DFT-PBEsol predicts that ScTaAl₂ (space group No. 31) (under biaxial strain of -2% in the (001) plane) has a longest distance from Ta to its first shell of neighbours of 2.986 Å and a strain normal to the (001) plane of 1.857 %.
DFT-PBE gives YTaO₄ (space group No. 4) (under biaxial strain of -1% in the (010) plane) a longest distance from Ta to its first shell of neighbours of 2.177 Å and a strain normal to the (010) plane of 0.690 %.
DFT-PBEsol gives TaNb₃Co₁₂ (space group No. 25) ([010] axis strained uniaxially by -3.6%) a longest distance from Ta to its first shell of neighbours of 2.581 Å and a mean transverse strain of 1.025 %.
PBE+D3(BJ) gives Ta₂WMoSe₈ (space group No. 25) (under biaxial strain of +1.2% in the (010) plane) a longest distance from Ta to its first shell of neighbours of 2.596 Å and a strain normal to the (010) plane of -0.522 %.
DFT-PBEsol gives CuTaS₃ (space group No. 62) (under biaxial strain of -2% in the (001) plane) a longest distance from Ta to its first shell of neighbours of 2.737 Å and a strain normal to the (001) plane of 1.778 %.
DFT-PBE gives La₃TaO₇ (space group No. 65) (under biaxial strain of -0.5% in the (001) plane) a longest distance from Ta to its first shell of neighbours of 2.018 Å and a strain normal to the (001) plane of 0.306 %.
PBE+D3(BJ) predicts that Ta3NbS8 (space group Pmm2) (+0.5% biaxial strain in the (010) plane) has a longest distance from Ta to its first shell of neighbours of 2.479 Å and a strain normal to the (010) plane of -0.201 %.
DFT-PBEsol gives TiTa2Si6 (space group C222) (+0.8% uniaxial strain along [100]) a longest distance from Ta to its first shell of neighbours of 2.783 Å and a mean transverse strain of -0.104 %.